Computed values

A Sn–vacancy defect pair (Sn_Zn–v_Zn) in wurtzite ZnO (charge +1, spin 1/2, about C1 symmetry, nucleus: Zn with 4 O at 1.93 to 2.00 Å, 2.0 Å from the atom with the most spin) was studied in DD-PBE0 on HSE06 geometries, where its quadrupole coupling constant of ⁶⁷Zn equals 17.8 MHz and its site spin magnetisation (Voronoi-cell integration) equals 0.006 electrons.